formula; case; method; remark; intrinsic-atomic-orbital (IAO) charge of F (ground state) [e]
Al2O3/4H-SiC(0001) stack; "added F atom (bonded to 1 C at 1.48 Å and 1 Al at 2.15 Å with an angle of 112°; 0.4 Å into the amorphous Al2O3 from the interface at the C face (000-1) of 4H-SiC) at a C dangling bond (backed by three Si) with added F (charge 0; 0.4 Å into the 4H-SiC from the interface at the C face (000-1) of 4H-SiC) in a stack"; HSE06; "one small model of the interface; includes a wider rearrangement of the stack"; -0.28
amorphous InGa3Zn2O8 capped with amorphous HfO2; "added F atom (bonded to 2 Ga at 1.84 to 2.03 Å with an angle of 136°; 1.7 Å into the amorphous InGa3Zn2O8 from the interface) at an O vacancy with added 2 F (charge 0; 1.4 Å into the amorphous InGa3Zn2O8 from the interface) in a stack"; HSE06; "one small model of the interface; includes a wider rearrangement of the stack"; -0.48